Simulation summary

DD-RSH-CAM with spin-orbit coupling run on InTlBrCl in P21/m finished: theoretical band gap = 2.3 eV
HSE run on SeBr in R-3 finished: theoretical band gap = 1.9 eV
HSE run on W3Se2Br12 in C2/m finished: theoretical least direct gap = 1.26 eV
r²SCAN run on Mo2Ca5As4S2 in C2/m finished: net moment = 0.0 μB per atom